Crystal & Space group & Theory & Remark & Result \\
\hline
cubic Laves phase MgCu$_{2}$(100)/cubic ScAs(100) stack & - & r²SCAN+rVV10 & - & separation work 1.65 J m-2; minimum atom–atom distance between film and substrate 2.30 angstrom; ΔΦ (MgCu$_{2}$ relative to ScAs) -0.0187 eV \\
body-centered cubic W(100)/orthorhombic TiSi(210) stack & - & r²SCAN+rVV10 & - & separation work 4.32 J m-2; minimum atom–atom distance between film and substrate 2.40 angstrom; ΔΦ (W relative to TiSi) 0.0192 eV \\
fcc Cu(100)/rhombohedral Pd$_{20}$Te$_{7}$(11$\bar{2}$0) stack & - & r²SCAN+rVV10 & - & separation work 2.80 J m-2; minimum atom–atom distance between film and substrate 2.51 angstrom; ΔΦ (Cu relative to Pd$_{20}$Te$_{7}$) -0.297 eV \\
cubic In$_{2}$O$_{3}$(100) on a tetragonal NaMgAs(001) substrate & - & r²SCAN+rVV10 with HSE06 band edges & - & valence band offset (In$_{2}$O$_{3}$ relative to NaMgAs) -2.68 eV; conduction band offset (In$_{2}$O$_{3}$ relative to NaMgAs) -1.83 eV \\
antifluorite K$_{2}$Te(110)/cubic KMnF$_{3}$(110) stack & - & r²SCAN+rVV10 & - & separation work 0.666 J m-2; minimum atom–atom distance between film and substrate 2.66 angstrom; interfacial dipole -0.684 eV \\
cubic TiC(100)/cubic FeSi(100) stack & - & r²SCAN+rVV10 & - & minimum atom–atom distance between film and substrate 1.89 angstrom; interfacial dipole 0.00492 eV \\
hexagonal MgTe(11$\bar{2}$0) on a hexagonal ZnO(11$\bar{2}$0) substrate & - & r²SCAN+rVV10 with HSE06 band edges & - & valence band offset (MgTe relative to ZnO) 1.58 eV; conduction band offset (MgTe relative to ZnO) 2.17 eV \\
hexagonal Ho(10$\bar{1}$0)/hexagonal BeO(10$\bar{1}$0) stack & - & r²SCAN+rVV10 & this method failed a lab check: work of separation & separation work 1.20 J m-2 \\
orthorhombic ZnSiN$_{2}$(010) on a cubic Cu$_{3}$TaS$_{4}$(110) substrate & - & r²SCAN+rVV10 with HSE06 band edges & - & valence band offset (ZnSiN$_{2}$ relative to Cu$_{3}$TaS$_{4}$) -0.826 eV; conduction band offset (ZnSiN$_{2}$ relative to Cu$_{3}$TaS$_{4}$) 1.21 eV \\
trigonal CaO$_{2}$H$_{2}$(0001) on a rhombohedral ScCl$_{3}$(0001) substrate & - & r²SCAN+rVV10 with HSE06 band edges & - & valence band offset (CaO$_{2}$H$_{2}$ relative to ScCl$_{3}$) 2.90 eV; conduction band offset (CaO$_{2}$H$_{2}$ relative to ScCl$_{3}$) 3.89 eV \\
tetragonal Mo$_{2}$N(001)/hexagonal BN(0001) stack & - & r²SCAN+rVV10 & - & minimum atom–atom distance between film and substrate 2.37 angstrom; interfacial dipole 0.848 eV \\
PbAu$_{3}$Ca$_{4}$ & P4/mmm & PBEsol & - & atomic volume 24.2 Å^3/atom \\